DFT results

When SrCaInGa (space group F4̄3m) is calculated with DFT-r2SCAN, the bare Drude plasma energy is 5.15 eV, the energy of the lowest plasmon mode is 10.59 eV, the quasi-static Q_LSPR (−ε1/ε2) at 633 nm is 1.2, the absorptance averaged over the solar spectrum in the opaque limit is 31 %, the visible transmittance T_vis at a film thickness of 10 nm is 43 % and the average interband ε₂ between 800 and 2500 nm is 18.
When LiTl3Mn2Br9 (space group P-3m1) is calculated with r2SCAN+U+rVV10, the Tl 6s orbital occupancy per atom is 2.0, the occupied Tl 6s band center relative to the Fermi level is -3.84 eV, the Tl 6p orbital occupancy per atom is 0.7, the Mn 3d orbital occupancy per atom is 5.2, the occupied Mn 3d band center relative to the Fermi level is -3.92 eV and the Br 4p orbital occupancy per atom is 5.5.
When Rb₂Li₂US₄ (space group C2/m) is calculated with DFT-HSE06, the calculated E_gap is 2.86 eV.
When Fe₂(SeO₃)₃·H₂O (space group P2₁/c) is calculated with DFT-HSE06, the magnitude of the largest Fe magnetic moment within atomic spheres is 4.03 Bohr magnetons and the magnitude of the largest O magnetic moment within atomic spheres is 0.10 Bohr magnetons.